Calculated properties

We ran optB88-vdW//r²SCAN+rVV10 on the reaction Ru(tmm)(CO)3 → C7H5O3Ru* + H* (by C-H scission; Ru(tmm)(CO)3 = tricarbonyl(trimethylenemethane)ruthenium) at a full inhibitor layer of benzaldehyde (bound by benzaldehyde → C7H5O* + ½ H2; 2.5 per nm²) on clean (0001) surface of ruthenium (in-plane cell area 1.57 nm²) (remark: not checked against measurements; the inhibitors move aside, over an unknown barrier) and found that its apparent activation energy relative to the separated reactants is 1.52 eV, its activation barrier from the adsorbed state is 2.38 eV, its inhibitor-induced shift in transition-state energy (inhibited minus uninhibited surface, each at its best site) is 4.25 eV and its adsorbed-product state energy with respect to the isolated reactants is 0.92 eV.

When the reaction Ru(tmm)(CO)3 → C7H5O3Ru* + H* (by C-H scission; Ru(tmm)(CO)3 = tricarbonyl(trimethylenemethane)ruthenium) at a full inhibitor layer of pyridine (bound by pyridine → C5H4N* + ½ H2; 4.6 per nm²), less one molecule per cell, on clean (110) surface of molybdenum (in-plane cell area 1.54 nm²) is calculated with optB88-vdW//r²SCAN+rVV10 (remark: not checked against measurements; the inhibitors move aside, over an unknown barrier), the apparent activation energy relative to the separated reactants is 0.64 eV, the activation barrier from the adsorbed state is 1.28 eV, the inhibitor-induced shift in transition-state energy (inhibited minus uninhibited surface, each at its best site) is 4.93 eV and the adsorbed-product state energy with respect to the isolated reactants is -0.59 eV.

We ran r²SCAN+rVV10 on the reaction [C6H4S]H* + RuO4 → [C6H4S]ORuO2(OH)* at a full inhibitor layer of benzenethiol (bound by PhSH + NH2* → C6H5S* + NH3; 3.4 per nm²) on amorphous Si3N4 with 4.3 NH2 and 4.3 NH per nm² (1.16 nm² cell) (remark: not checked against measurements; its edge-sharing tetrahedra may be unusually reactive; one patch of a glass that a learned potential made; the slab has a lower form) and found that its apparent activation energy relative to the separated reactants is 0.39 eV, its activation barrier from the adsorbed state is 0.77 eV and its adsorbed-product state energy with respect to the isolated reactants is -1.54 eV.

When the reaction Si-C + CH3OH → Si-OCH3 + H-C of one molecule with one Si-C bond in amorphous SiCN:H with a hydrogen content of 39 at.% (simulation cell Si$_{36}$N$_{22}$C$_{28}$H$_{54}$) (one bond chosen as representative, 1.87 Å long, coordination 1 N + 3 C at the attacked Si and 2 H + 2 Si at the leaving C, angles to the bond at that C 105°, 113°, 117°) is calculated with r²SCAN+rVV10 (remark: barely checked against measurements; the glass is a bond-switching model; probably about 0.2 eV too low, to judge by coupled cluster on molecules), the transition state energy E$_{TS}$ (referenced to the free gas and pristine glass) is 2.35 eV and the transition-state energy above the molecule's lowest state beside the bond is 2.88 eV.

We ran rev-vdW-DF2//r²SCAN+rVV10 on the reaction O-H* + MoO2Cl2 → O-MoO2Cl* + HCl on a-Ta$_{2}$O$_{5}$ slab with 4.7 surface OH per nm² (in-plane cell area 1.27 nm²) (remark: r2SCAN+rVV10 missed its lab check on barriers; a higher saddle may lie on the way; a lower path may exist; a proton moves first, over the path's highest saddle; one patch of a glass that a learned potential made; other bonds change too; the slab has a lower form) and found that its transition-state energy (relative to the separated reactants, after a proton's move) is -1.14 eV.

We ran HSE06-D3(BJ)//r²SCAN+rVV10 on the reaction O-H* + Ru(tmm)(CO)3 → O-Ru(CO)3(tmm·H)* (Ru(tmm)(CO)3 = tricarbonyl(trimethylenemethane)ruthenium) at a full inhibitor layer of (dimethylamino)trimethylsilane (bound by SiMe3(NMe2) + H* → SiC3H9* + C2H7N; 2.5 per nm²) on a-Si$_{2}$N$_{2}$O surface with 1.7 NH$_{2}$ nm⁻², 3.4 OH nm⁻² and 3.4 NH nm⁻² (in-plane cell area 1.18 nm²) (remark: not checked against measurements; from a constrained structure, not a true saddle; its edge-sharing tetrahedra may be unusually reactive; one patch of a glass that a learned potential made; the slab has a lower form) and found that its apparent activation energy relative to the separated reactants is 3.45 eV, its activation barrier from the adsorbed state is 3.92 eV and its inhibitor-induced shift in transition-state energy (inhibited minus uninhibited surface, each at its best site) is 3.10 eV.

We ran r²SCAN+rVV10 on the reaction C5HF6O2* + H2 → Hhfac + H* at a full inhibitor layer of hexafluoroacetylacetone (enol) (bound by Hhfac + OH* → C5HO2F6* + H2O; 2.7 per nm²) on a-Al$_{2}$O$_{3}$ slab with 7.2 surface OH per nm² (in-plane cell area 1.11 nm²) (remark: this method missed its lab check on layers' densities and losses; one patch of a glass that a learned potential made; the slab has a lower form) and found that its apparent activation energy relative to the separated reactants is 1.70 eV, its largest on-path barrier, referenced to a local minimum along the path is 1.59 eV, its adsorbed-product state energy with respect to the isolated reactants is 1.68 eV, its overall energy change of reaction from isolated reactants to isolated products is 2.34 eV and its by-product desorption energy is 0.66 eV.

When the reaction O-H* + MoO2Cl2 → O-MoO2Cl* + HCl at a full inhibitor layer of 3-hexyne (bound by hexyne + H* → C6H11*; 2.5 per nm²) on a-HfO$_{2}$ slab with 6.7 surface OH per nm² (in-plane cell area 1.19 nm²) is calculated with rev-vdW-DF2//r²SCAN+rVV10 (remark: not checked against measurements; an unconfirmed saddle; one patch of a glass that a learned potential made), the apparent activation energy relative to the separated reactants is 0.44 eV, the activation barrier from the adsorbed state is 0.75 eV and the inhibitor-induced shift in transition-state energy (inhibited minus uninhibited surface, each at its best site) is 1.24 eV.

When the reaction Si-Si + HCl → Si-Cl + H-Si of one molecule with one Si-Si bond in hydrogenated amorphous silicon carbide (a-SiC:H, 42 at.% H, Si$_{40}$C$_{44}$H$_{60}$ cell) (average of 3 typical bonds) is calculated with PBE0-D3(BJ) on r²SCAN+rVV10 geometries (remark: barely checked against measurements; the glass is a bond-switching model; probably about 0.2 eV too low, to judge by coupled cluster on molecules; many such bonds gave no path), the transition state energy E$_{TS}$ (referenced to the free gas and pristine glass) is 1.65 eV and the transition-state energy above the molecule's lowest state beside the bond is 1.61 eV.

When the reaction Mo(MeCp)(CO)2(NO) → Mo(MeCp)(CO)2* + NO* (Mo(MeCp)(CO)2(NO) = dicarbonyl(methylcyclopentadienyl)(nitrosyl)molybdenum) on clean (001) surface of C54-type TiSi$_{2}$ (in-plane cell area 1.57 nm²) is calculated with optB88-vdW//r²SCAN+rVV10 (remark: r2SCAN+rVV10 missed its lab check on barriers; from a constrained structure, not a true saddle; the slab has a lower form), the apparent activation energy relative to the separated reactants is -3.98 eV.

When the reaction P-O + HCl → P-Cl + H-O of one molecule with one P-O bond in PSG with a cation fraction P/(P + Si) of 1/9 (model Si$_{32}$P$_{4}$O$_{74}$) (for one 1.58 Å P–O bond chosen for a low-energy transition state, attacked P bonded to 4 O, leaving O bonded to 1 P and 1 Si with a bond angle of 137°) is calculated with r²SCAN+rVV10 (remark: barely checked against measurements; the glass is a bond-switching model; other bonds change too; probably about 0.2 eV too low, to judge by coupled cluster on molecules; the highest of 2 saddles), the transition state energy E$_{TS}$ (referenced to the free gas and pristine glass) is 1.21 eV and the transition-state energy above the molecule's lowest state beside the bond is 1.47 eV.

When the reaction Ru(tmm)(CO)3 → C7H5O3Ru* + H* (by C-H scission; Ru(tmm)(CO)3 = tricarbonyl(trimethylenemethane)ruthenium) at a full inhibitor layer of 3-hexyne (bound by hexyne → C6H9* + ½ H2; 3.4 per nm²), less one molecule per cell, on clean (0001) surface of cobalt (in-plane cell area 1.47 nm²) is calculated with rev-vdW-DF2//r²SCAN+rVV10 (remark: not checked against measurements; an unconfirmed saddle; the reference layer relaxed to a lower form), the apparent activation energy relative to the separated reactants is 0.20 eV, the activation barrier from the adsorbed state is 0.94 eV and the inhibitor-induced shift in transition-state energy (inhibited minus uninhibited surface, each at its best site) is 2.39 eV.

We ran r²SCAN on r²SCAN+rVV10 geometries on the reaction Si-CH3 + H2S → Si-SH + CH4 of one molecule with one Si-CH3 bond in organosilicate glass (SiCOH) with CH3/Si = 2/3 (Si$_{27}$C$_{18}$O$_{45}$H$_{54}$ model) (one bond chosen as representative, 1.83 Å long, coordination 3 O + 1 C at the attacked Si and 3 H + 1 Si at the leaving C, angles to the bond at that C 109°, 110°, 113°) (remark: barely checked against measurements; the glass is a bond-switching model; other bonds change too; probably about 0.2 eV too low, to judge by coupled cluster on molecules) and found that its transition state energy E$_{TS}$ (referenced to the free gas and pristine glass) is 2.46 eV and its transition-state energy above the molecule's lowest state beside the bond is 2.60 eV.

We ran rev-vdW-DF2//r²SCAN+rVV10 on the reaction Ru(tmm)(CO)3 → Ru(tmm)(CO)3* (between the inhibitors; Ru(tmm)(CO)3 = tricarbonyl(trimethylenemethane)ruthenium) at a full inhibitor layer of ethanol (bound by EtOH → C2H5O* + ½ H2; 6.7 per nm²), less one molecule per cell, on clean (110) surface of tungsten (in-plane cell area 1.48 nm²) (remark: not checked against measurements; a structure isn't fully relaxed; the inhibitors move aside, over an unknown barrier; the reference layer relaxed to a lower form; the top may be a constrained point on the way into the layer) and found that its apparent activation energy relative to the separated reactants is 1.39 eV and its activation barrier from the adsorbed state is 1.63 eV.

When the reaction Hf-O + H2O → Hf-OH + H-O of one molecule with one Hf-O bond in amorphous Hf2Si2O5N2 (at one 2.11 Å bond picked as typical, with the attacked Hf bonded to 4 O and 2 N, and the leaving O to 1 Si and 2 Hf at angles of 97° and 100° to the bond) is calculated with rev-vdW-DF2 on r²SCAN+rVV10 geometries (remark: barely checked against measurements; a learned potential made the glass; other bonds change too; probably about 0.2 eV too low, to judge by coupled cluster on molecules; the search is unsure in glasses with a metal; the attacked bond doesn't fully break; a higher saddle may lie on the way), the transition state energy E$_{TS}$ (referenced to the free gas and pristine glass) is 1.31 eV.

When the reaction O-GaMe2* + O3 → O-GaMe(CH2-OOOH)* (oxidant's insertion; following O-H* + GaMe3 → O-GaMe2* + CH4; the grafted Ga is bonded to one O and one OH of the surface) on SiO$_{2}$(101) surface (α-cristobalite) bearing 4.9 OH/nm² as single silanols (in-plane supercell area 1.63 nm²) is calculated with RPBE//r²SCAN+rVV10 (remark: not checked against measurements; one determinant describes ozone poorly), the TS energy vs. separated reactants is 0.99 eV and the reverse activation barrier E$_{a}$(rev) is 2.31 eV.